Computed values

wurtzite beryllium oxide, $\mathrm{B_{Be}}$-$\mathrm{B_{Be}}$ associate, q = -2 by r2SCAN (remark: leaves out electrons in basins with no nucleus) => Bader charge of Be (one atom 3.5 Å from the defect's centre) 1.72 e, Bader charge of Be (one atom 3.6 Å from the defect's centre) 1.71 e, Bader charge of O (one atom 4.3 Å from the defect's centre) -1.69 e
MoP (molybdenum phosphide) (P$\bar{6}$m2), $\mathrm{Be_{Mo}}$ by r2SCAN => Bader charge of Be 1.55 e, magnetic moment of Be 0 μB, relaxation volume 0.8 Å³, shortest Be-P distance 2.29 Å, shortest Be-Mo distance 2.53 Å